Computed values

1. the gas-phase ligand exchange Ru(CH2CHCH2)2(cod) + BH3 → RuH(CH2CHCH2)(cod) + BH2CH2CHCH2, cod: 1,5-cyclooctadiene: transition-state theory with Eckart tunneling on r²SCAN-D4//ωB97X-D3(BJ) (remark: not checked against measurements; one step's saddle wasn't found in DFT) log10 of the high-pressure-limit rate constant (cm³ molecule⁻¹ s⁻¹) at 100 °C -19.1, log10 of the high-pressure-limit rate constant (cm³ molecule⁻¹ s⁻¹) at 200 °C -17.9, log10 of the high-pressure-limit rate constant (cm³ molecule⁻¹ s⁻¹) at 300 °C -17.1, log10 of the high-pressure-limit rate constant (cm³ molecule⁻¹ s⁻¹) at 400 °C -16.5
2. rhodium (space group Fm-3m, No. 225), step running along the [010] direction on the (100) facet, not reconstructed, height of one monolayer: RPBE on rescaled PBEsol geometries (remark: not checked against measurements; not resolved from the numerical error) step interaction parameter A (E_int/L = A/w² for step length L and terrace width w) 58 meV Å
3. Mo2C (space group Pbcn), Cr migration by the vacancy mechanism, on Mo's site, paired with a vacancy of Mo, axes a < c < b: RPBE on r²SCAN geometries (remark: not checked against measurements) vacancy–solute binding energy, positive for attraction 0.14 eV
4. bixbyite In2O3 (space group Ia-3), Te on O's site, net spin 1 μB at charge +1 and 0 μB at charge 0: HISS (remark: one charge is never the lowest (negative U); this method missed its lab check) E(1+/0) - E_VBM 2.47 eV, E_CBM - E(1+/0) 1.08 eV
5. Al solute at the CSL-matched Ir(111)‖Ti(0001) interface, interfacial solute density of one atom per 1.02 nm², 16:13 surface cells in coincidence at 13.9°, titanium layer strained by 2.7% and 2.7%: DFT-r2SCAN (remark: this method missed its lab check; an idealized interface, with no sites tried inside the Ti; the interface's composition is only metastable; a lower structure may exist; the conductor would break within itself first) Rice-Wang strengthening energy per solute atom (positive = strengthening, negative = embrittling), solute remaining on the Ti surface 1.77 eV, areal change in interface separation energy caused by the solute, solute left on the Ti surface 0.28 J m⁻²
6. SiH3N(C(CH3)(NCH(CH3)2))(CH(CH3)2) adsorbed on Ni/Si-terminated NiSi(010) (axes b < a < c): optB88-vdW//rev-vdW-DF2 (remark: the same calculation in rev-vdW-DF2 missed its lab check; a lower, chelated state may have been missed) adsorption energy E_ads (negative = bound) -2.22 eV, formation energy with CH4(g), NH3(g), SiH4(g) and H2(g) as reference species 4.14 eV
7. zero-bias junction of w-AlN(0001) with Ni-terminated NiSi2(001) on both sides, 8 cation planes thick, fluorite-type NiSi2 strained to fit the film, abrupt single-domain model, polarized from bottom to top, with one N vacancy in the outermost layer at the bottom interface, one per 75 Å², neutral cell: LDA on r²SCAN+rVV10 geometries (remark: not checked against measurements; an electrode reconstructed) vacancy creation energy referred to N2 at 0 K, with no correction 3.16 eV
8. clean Co(0001), ordered monolayer of the phosphonic acid C7H9O3P (R-PO(OH)2 → RPO3H* + ½ H2, R = benzyl), grafting density 4.76 molecules/nm², 2 per simulation cell: r²SCAN+rVV10 on rev-vdW-DF2 geometries (remark: this kind of calculation missed its lab check; such changes were mostly too negative) Φ_coated − Φ_uncoated -1.55 eV
9. wurtzite-structured ZnO(0001) thin film with hafnium (0001) top and bottom electrodes shorted together, 8 cation planes thick, hcp Hf strained to fit the film, single domain: PBEsol with a finer k-mesh on r²SCAN+rVV10 geometries (remark: the same calculation in HSE06 missed its lab check; an interface reacted; sensitive to the k-mesh; a band edge is near the Fermi level in r2SCAN+rVV10, so carriers may spill into the film) conduction-band offset from the electrode Fermi level (P away from the interface) -0.57 eV, electron barrier height for polarization directed toward the interface -0.29 eV, depth of the valence-band maximum below the electrode Fermi level (P away from the interface) 1.28 eV, depth of the valence-band maximum below the electrode Fermi level (P toward the interface) 0.99 eV
10. m-zirconia, Sr substitutional on Zr complexed with an O vacancy, charge +1, spin 1/2, on the O site with 3 Zr at a mean 2.09 Å, about C1 symmetry, nucleus: O with 3 Zr at 2.17 to 2.34 Å and 1 O at 2.24 Å, with the most spin: DFT-HSE06 (remark: this charge is never the stable one) ¹⁷O Fermi contact term -43.0 MHz, anisotropic part b of the ¹⁷O hyperfine interaction (A∥ = a_iso + 2b) -113 MHz, ¹⁷O C_Q -13.1 MHz, asymmetry of the EFG tensor 0.22, spin-up minus spin-down electron count in the atom's Voronoi cell 0.743 electrons, N_s↑ − N_s↓ in the atom's PAW sphere 0.011 electrons
11. the aqueous cleavage of the Ge-Ge bond of Ge(OH)F2-GeH3 (a cluster model of germanium) by HF, 3 further explicit waters, etchant at 1 mol/L, an alternative to the lowest path found, associative path: LC-ωPBE-D3(BJ)/SMD//B3LYP-D4 (remark: this method missed its lab check; ωB97M-V's barriers for Ge and SiGe are far above those from measured etch rates) Gibbs energy of activation at 25 °C taken as the largest increase from the reactants or any preceding minimum 206.6 kJ/mol
12. a-InZnO (In:Zn = 2:1), mean spectrum of 8 random O atoms, non-defective cell, melt-quench realization 4, spectrum broadened by 1 eV, photon energies calibrated using the experimental ZnO peak: LAK with a full core hole on r²SCAN geometries (remark: such values missed their lab check; a learned potential made the glass) E_onset (O K-edge, σ = 0.25 Mb) 531.51 eV, center of mass of the O K-edge XAS spectrum between 528 and 548 eV 538.26 eV, position of the 1st of 2 absorption peaks at the O K edge 533.4 eV, hν at the 2nd of 2 O K-edge absorption maxima 537.9 eV
13. β-Ga2O3 (space group C2/m), In on Ga's site next to Mg on Ga's site, charge 0, spin 1/2, on the Ga site with 6 O at a mean 2.00 Å and the Ga site with 6 O at a mean 2.00 Å, about C1 symmetry, nucleus: O with 3 Ga at 1.84 to 1.96 Å, 3.05 Å from the atom with the most spin: r²SCAN on HSE06 geometries (remark: in a test radical the isotropic part was over 25% off the all-electron value) ¹⁷O Fermi contact term -6.19 MHz, anisotropic part b of the ¹⁷O hyperfine interaction (A∥ = a_iso + 2b) -6.26 MHz
14. antipolar orthorhombic (Pbca) Hf0.25Zr0.75O2 doped with 3.12 cat.% Ba, charge-compensated by oxygen vacancies on 1.56% of the O sites, no applied stress, one SQS realization with cell contents Zr24Hf7BaO63: DFT (LDA) (remark: not checked against measurements) energy above the polar orthorhombic phase (Pca2_1) -14.0 meV per formula unit
15. Ni at the Σ17 (530)[001] symmetrical tilt grain boundary in body-centred cubic Mo, A = 0.87 nm² per solute: DFT-PBEsol (remark: the same calculation in r2SCAN missed its lab check) E_seg,min (from a bulk Mo substitutional site, negative if bound) -1.16 eV
16. amorphous InGaZnO4 of low density (4.75 g/cm³), O atom (bonded to 2 Ga and 1 Zn; to 2 Ga and 2 Zn without the defect; 3.39 Å from the defect) at two interstitial H from a split H2 (charge 0; as one H on metal and a hydroxyl; the metals nearest to either H are Zn at 1.6 Å, Ga at 2.5 Å, Zn at 2.5 Å, Ga at 3.2 Å and In at 3.7 Å): DFT-r2SCAN (remark: such values missed their lab check; a learned potential made the glass) ¹⁷O NMR quadrupolar coupling parameter C_Q 4.25 MHz, asymmetry η_Q of the quadrupole coupling tensor 0.67
17. gaseous GaH2(OiPr), name: dihydrido(isopropoxo)gallium: G0W0@ωB97X-D3(BJ)//ωB97X-D3(BJ) (remark: not checked against measurements) binding energy of occupied level 2, counted from the highest, with levels of like energy grouped 10.5 eV, binding energy of occupied level 3, counted from the highest, with levels of like energy grouped 11.4 eV, binding energy of occupied level 4, counted from the highest, with levels of like energy grouped 12.7 eV, binding energy of occupied level 5, counted from the highest, with levels of like energy grouped 12.8 eV, binding energy of occupied level 6, counted from the highest, with levels of like energy grouped 13.2 eV, binding energy of occupied level 7, counted from the highest, with levels of like energy grouped 13.8 eV
18. hydroxylated m-HfO2(-111) slab with 2.3 singly coordinated and 2.3 bridge-bonded OH groups per nm² of surface, C atom (bonded to O and Cr; one of 5 alike) of intact adsorbed Cr(CO)6, at a coverage of 0.76/nm²: r²SCAN ΔSCF on r²SCAN+rVV10 geometries (remark: not checked against measurements; a bond of the surface opens; less sure, as electrons probably drifted into a level that the hole pulls down) XPS chemical shift of C 1s vs. C bonded to O and Cr in the free Cr(CO)6 molecule -1.67 eV, final-state effect on the C 1s CLS relative to gaseous Cr(CO)6 (C bonded to O and Cr) -1.33 eV
19. orthorhombic (Pca2_1) ZrO2(001) ferroelectric capacitor with Ti-terminated TiN(111) electrodes at zero bias, 8 cation planes thick, rock-salt TiN strained to fit the film, abrupt single-domain model, polarization counted from cubic fluorite, with 1/2 O added for each outermost cation at its top interface, polarized toward the top interface: LDA on r²SCAN+rVV10 geometries (remark: not checked against measurements; includes any change in the interface's reconstruction) formation energy of the O-rich interface from the stoichiometric one, referenced to O2 at 0 K without correction -5.97 eV per O added
20. Hf (space group P63/mmc), cleavage on the (10-10) plane, cut between atomic planes 1.84 Å apart: r²SCAN+rVV10 on r²SCAN geometries (remark: not checked against measurements; r2SCAN probably overstates the clean faces' magnetism) ideal work of separation to form two surfaces relaxed with (1×1) periodicity 4.52 J m⁻², unrelaxed work of separation (both surfaces combined) 4.58 J m⁻², maximum traction under rigid separation (estimated at the r2SCAN peak-traction opening) 22.4 GPa
21. H-terminated Si0.5Ge0.5(100)-(2×1) with one H per dimer atom, reaction Si-H* + InMe3 → Si-InMe2* + CH4 (ligand exchange on a hydrogen-ended surface), 1.22 nm² supercell: ωB97M-V//r²SCAN+rVV10 (remark: not checked against measurements; one random arrangement of the alloy) reactant adsorption energy (negative if bound) -0.58 eV, reaction energy ΔE, separated reactants → separated products -1.19 eV, E(adsorbed products) − E(separated reactants), before desorption -1.37 eV, product desorption energy 0.17 eV
22. (0001) surface of α-Al2O3, hydroxylated with 15.3 bridging OH per nm², reaction O-H* + O-Mg(OH)* → (O)2Mg* + H2O (condensation; following O-H* + MgCp2 → O-Mg(C5H5)* + CpH and then O-Mg(C5H5)* + H2O → O-Mg(OH)* + CpH; the grafted Mg is bonded to one O and two OH of the surface), cell area 1.37 nm²: r²SCAN+rVV10 top of the slab's occupied states referenced to vacuum after the step once any gaseous product has left -5.29 eV, lowest unoccupied energy level of the product slab with respect to vacuum, without any gaseous by-product -0.69 eV, shift in the cell's dipole toward the vacuum after the step and purge of any gaseous product, referenced to the pre-step surface 0.37 e Å
23. an NbOI2-type monolayer of NbOBr2, at +2% strain along the metal-oxygen chain axis with the other axis held, relaxed from a polar start: r²SCAN+rVV10 (remark: not checked against measurements) valence band maximum relative to the vacuum above (at X) -5.953 eV, CBM energy at the Y point referenced to the top-surface vacuum level -4.695 eV
24. BHOC(CH3)(CHC(CH3)(O)) on the (100) surface of iridium: optB88-vdW//rev-vdW-DF2 (remark: the same calculation in rev-vdW-DF2 missed its lab check) formation energy with BH3(g), H2O(g), CH4(g) and H2(g) as reference species 1.31 eV